Calculations on Sn2Nb2O7 [C2/m, No. 12] with LAK (remark: doubtful: it includes the strain energy of another functional's geometry) yield a formation energy of -2.42 eV per atom.

Calculations on MgAlPSe [R3m, No. 160] with RPA@r2SCAN yield a formation energy of -1.08 eV per atom.

With PET-MAD-S 1.6 (machine-learned potential), we obtain for Mg2Be3S4Se [Imm2, No. 44] a formation energy of -1.28 eV per atom.

With r2SCAN, we obtain for ZnCd2Al2S6 [P1, No. 1] a formation energy of -1.04 eV per atom.

Calculations on YTiSb [P4/nmm, No. 129] with r2SCAN+SOC yield a formation energy of -0.88 eV per atom.

Calculations on Bi2OTe2 [Cmc2_1, No. 36] with mBEEF yield a formation energy of -0.45 eV per atom.

Calculations on RbAgO2 [C2/c, No. 15] with SevenNet-l3i5+D3(BJ) (machine-learned potential) yield a formation energy of -0.65 eV per atom.

With HSE06, we obtain for HfScIn [P4/nmm, No. 129] a formation energy of -0.25 eV per atom.